Li₄SmTl₄Pb (#83) by DFT-r2SCAN (remark: 4f moments left out) -> net magnetic moment μ 0.00 μ_B/atom